Calculated properties

formula  space group  functional  magnetization M [Bohr magnetons per atom]
Ti10Mo7Al47  No. 47  r2SCAN meta-GGA  0.00
Sn(SeO4)F2  P4/n  r²SCAN+rVV10  0.00
PdAg2  No. 139  r²SCAN+rVV10  0.00
SrPb2TeSe2  No. 164  r²SCAN+rVV10  0.00
ScHf7N10  No. 1  r2SCAN meta-GGA  0.00
SrPtTe  No. 198  r²SCAN+rVV10  0.00
Bi2Se2S  Pnma  r²SCAN+D4  0.00
thorium oxycarbonate  No. 51  r²SCAN+rVV10  0.00
Ta6W5Hg2  No. 139  r2SCAN meta-GGA  0.00
LaNi2Rh3  No. 191  r2SCAN meta-GGA  0.00
NiTcSbO7  P-3  r²SCAN+U+rVV10  0.00
FrPaO3  Pm-3m  r²SCAN+rVV10  0.00
Mn4ScN5  R-3m  r2SCAN meta-GGA  0.00
kumtyubeite (Ca5Si2O8F2)  -  r2SCAN meta-GGA  0.00
CaAg3Ta11O30  R3  r2SCAN meta-GGA  0.00
Tl2Mg13Cd4Te18  No. 25  r2SCAN meta-GGA  0.00